gaseous CoH(CH3)Cl2 was studied in ωB97X-D3(BJ) (remark: spin-contaminated; a species has a lower, rearranged form), where its dipole moment μ equals 2.34 D.
Within r2SCAN on HSE06 geometries, Os replacing Ti in tetragonal SrTiO3 [I4/mcm, #140] (charge +2, spin 1, about C1 symmetry, nucleus: Ti with 6 O at 1.88 to 2.01 Å, 3.94 Å from the atom with the most spin) (remark: hardly checked against measurements for such a metal; some of the distortion may be the host's own; in a test radical the isotropic part was over 25% off the all-electron value) is found to have a ⁴⁷Ti isotropic hyperfine coupling constant of 0.81 MHz and an axial component of the ⁴⁷Ti hyperfine tensor, (A∥ − a_iso)/2 of -0.09 MHz.